Computed values

otherwise H-terminated Si(001)-(2×1) with rebonded SB steps, reaction SiH3* + H* → SiH2* + H2(g) (elimination from an adsorbed fragment; the group's H leaves with the other site's H) at two neighbouring rebonded atoms at a step's foot (Si-SiH3 and Si-H), surface supercell of 4.73 nm² by r²SCAN+rVV10 -> ZPE contribution to the activation energy -0.11 eV, zero-point energy correction to the reaction energy to the separated products -0.15 eV